## anosovite-type Ta3N5, W atom occupying a Ta lattice site, site 8f at 0 0.13 0.56, in equilibrium with the phases into which the crystal would decompose
r2SCAN with HSE06 band edges results
formation energy with Fermi level at valence band top (charge +1): -1.03 eV
formation energy with Fermi level at valence band top (charge 0): 1.13 eV

## alpha-quartz GeO2, complex formed by a F atom occupying an O lattice site and H in an interstitial position
hybrid DFT (HSE06) results
metastable transition level above valence band (+2/+1): 3.87 eV
metastable transition level below conduction band (+2/+1): 1.68 eV
metastable transition level above valence band (+1/0): 3.05 eV
metastable transition level below conduction band (+1/0): 2.50 eV

## tetragonal Ba2SrAg in #99
DFT (r2SCAN) results
net magnetic moment: 0.0 μB/atom

## β-Ga2O3(-201) covered by NbN
r2SCAN with HSE06 band edges results
remark: this method failed its lab check
electron barrier: 0.05 eV
hole barrier: 4.14 eV